| compound | symmetry | system | experimental value | functional | remark | result |
|---|---|---|---|---|---|---|
| TiVCl6 | C2/m | - | - | HISS | - | computed widest gap near the Fermi level 1.862 eV; computed gap between filled and empty levels 1.862 eV; largest spin moment on one atom 2.421 μB |
| ZnO | F-43m | Pd substituting for Zn, 1 in 16 | undoped ZnO (zinc blende, F-43m): band gap 3.27 eV | DFT-HSE06 | doubtful: the run may have ended in a false, metastable or unconverged electronic or spin state | computed widest gap near the Fermi level 0.993 eV |
| K4AuCuAs2 | C2/m | - | - | DFT-HSE06 | - | computed widest gap near the Fermi level 1.695 eV; computed gap between filled and empty levels 1.695 eV |
| BSiPN4 | R3 | neutral Si on the P site, periodic cell with 49 atoms | - | DFT (LDA) | - | computed widest gap near the Fermi level 4.061 eV; computed gap between filled and empty levels 0.000 eV |